Calculated properties

According to rev-vdW-DF2, the loss of one H atom from adsorbed CHCCC to the Ru(10-15) surface, leaving CCCC* and H* (remark: not checked against measurements) has a ΔEr (each adsorbed species calculated separately) of -0.17 eV.
According to r²SCAN+rVV10, the reaction [C4H7O]* + MoCl5 → Cl* + [C4H7O]MoCl4* at a full inhibitor layer of butanal (bound by butanal → C4H7O* + ½ H2; 5.9 per nm²) on Mo(110) (clean surface) (1.54 nm² of surface per supercell) (remark: not checked against measurements) has an energy change of reaction from isolated reactants to adsorbed products of -0.17 eV.
At the optB88-vdW//rev-vdW-DF2 level, the reaction Al(C2H5)Cl* → Al(C2H5)* + Cl* on Al/Rh-terminated RhAl(110) (remark: this method puts whole depositions too far uphill) shows a ΔEr (each adsorbed species calculated separately) of 0.05 eV.
According to r²SCAN+rVV10, the reaction MoOF4 → MoOF3* + F* (opening one of the surface's Si-O bonds) on methylated amorphous SiO2 with 2.8 Si-CH3/nm² and 1.4 OH/nm² (model of SiOCH) (1.45 nm² of surface per supercell) (remark: not checked against measurements; one patch of a glass that a learned potential made; the slab may have a lower form) has an energy change of reaction from isolated reactants to adsorbed products of -0.13 eV.
According to rev-vdW-DF2, surface reaction Ir(CH3NC(CH3)NCH2)(CO)2* = Ir(CO)2* + CH3NC(CH3)NCH2* at Ir(111) (remark: this method puts whole depositions too far uphill) has a ΔEr (each adsorbed species calculated separately) of -0.12 eV.
According to optB88-vdW//rev-vdW-DF2, the reaction TiCpCl3* + H* → TiCl3* + CpH* on N/Ti-terminated TiN(100) (remark: this method puts whole depositions too far uphill) has a ΔEr (each adsorbed species calculated separately) of -0.08 eV.
At the optB88-vdW//rev-vdW-DF2 level, the reaction Hacac* → acac* + H* on Ni/Si-terminated NiSi(111) (Hacac: acetylacetone (enol), acac: acetylacetonate) (remark: not checked against measurements) shows a ΔEr (each adsorbed species calculated separately) of -1.21 eV.